interstitial H in the near-interface region of the Al2O3/Al0.25Ga0.75N(0001) system, 3.8 Å into the amorphous Al2O3 from interface 1, the Ga face, (0001), of Al0.25Ga0.75N against Al2O3, bonded to 1 O at charge +1, bonded to 2 Al at charge -1 by TASK (remark: one site in one model; its depth differs with its charge; the same calculation in HSE06 missed its lab check) -> (+1/-1) charge transition level above the VBM of Al0.25Ga0.75N 2.49 eV
N3≡Si• dangling bond near the Si3N4/Al0.25Ga0.75N polar-face interfaces, 5.1 Å into the amorphous Si3N4 from interface 2, the N face, (000-1), of Al0.25Ga0.75N against Si3N4 by HSE06 (remark: one site in one model; the glass itself may hold the carrier; this method missed its lab check) -> (0/-1) charge transition level above the VBM of Al0.25Ga0.75N 3.17 eV, E_C − E_t (0/-1, Al0.25Ga0.75N) 0.55 eV, trap energy E_T − E_V for the 0/-1 transition, with respect to the a-Si3N4 valence band 2.48 eV, E_C − E_t (0/-1, a-Si3N4) 1.97 eV